Calculated properties

Formula	Space group	System	lab value	Functional	Remark	Result
MnFe2Ni	I4/mmm	(100) surface, 5.2 Å film	-	hybrid DFT (HSE06)	doubtful	work function φ 4.2 eV
In6NAs5	Cm	Sn substituting for As (site 2 of 3), 1 in 15	-	DFT (LDA)	doubtful	total spin moment m<sub>s</sub> of the cell 0.154 μ_B; largest local magnetic moment (spin contribution) 0.043 μ_B
monoclinic Ga<sub>3</sub>In<sub>3</sub>S<sub>2</sub>Te<sub>4</sub>	Cm	-	-	PET-MAD-S 1.6+D3(BJ) (machine-learned potential)	-	min. optical phonon freq. at Γ (imag. as negative) 36.83 1/cm
monoclinic AuLaS<sub>2</sub>	C2/m	(010) surface plane, 6.9 Å thick film	-	hybrid DFT (HSE06)	-	electron affinity χ 3.0 eV
rhombohedral ZnRh<sub>2</sub>Ba	R3m	neutral H interstitial, simulation box of 32 atoms	-	DFT (r2SCAN)	-	greatest distance moved by any host atom 0.163 angstrom
hexagonal Al<sub>5</sub>Mo	P6<sub>3</sub>22	Bi substitutional on Mo, 1 of 8 replaced	-	DFT (LDA)	-	mean density of states in a window of roughly ±0.4 eV centred on E<sub>F</sub> 0.315 states/eV per atom
monoclinic Bi<sub>3</sub>AsSe<sub>3</sub>	P2<sub>1</sub>/m	(010) surface plane, 4.2 Å thick film	-	MACE-MPA-0+D3(BJ) (machine-learned potential)	-	specific surface energy 0.4 J/m2
hexagonal ZnSc<sub>3</sub>O	P6<sub>3</sub>/m	neutral vacant O site, simulation box of 30 atoms	-	HISS	-	mean density of states in a window of roughly ±0.4 eV centred on E<sub>F</sub> 0.680 states/eV per atom
cubic Ga<sub>2</sub>Mg	Fd-3m	neutral vacant Mg site, 48-atom host supercell, Ga-rich regime	-	DFT (LDA)	doubtful: it includes the strain energy of another functional's geometry	defect formation energy 0.6 eV
Rb2PdSSe	Cmc21	(100) surface, 3.7 Å film	-	HISS	doubtful: it includes the strain energy of another functional's geometry	specific surface energy 0.5 J/m2
Na3Ca2TaO6	Fddd	(001) surface, 14.6 Å film	-	HSEsol	-	computed min. direct gap 3.919 eV
Rb2TiF5	Immm	(100) surface, 10.0 Å film	-	optB88-vdW	-	ionization energy 1.5 eV
orthorhombic AlGa<sub>2</sub>Ru<sub>3</sub>	Cmmm	(010) surface plane, 12.7 Å thick film	-	DFT (r2SCAN)	-	work function φ 4.7 eV
rhombohedral barium metatitanate	-	-	BaTiO3 (tetragonal, P4mm): band gap 3.3 eV	DD-PBE0	-	computed largest gap near E<sub>F</sub> 3.926 eV; computed E<sub>LUMO</sub> − E<sub>HOMO</sub> 3.926 eV
L21 SnNi<sub>2</sub>Zr	-	(110) surface plane, 11.0 Å thick film	bulk SnNi2Zr (Heusler, Fm-3m): band gap 0 eV (a metal, no gap)	DFT (LDA)	-	computed band gap 0.0 eV
cubic GaAgCs<sub>2</sub>Cl<sub>6</sub>	Fm-3m	(110) surface plane, 7.2 Å thick film	-	DFT (r2SCAN)	-	electron affinity χ 4.2 eV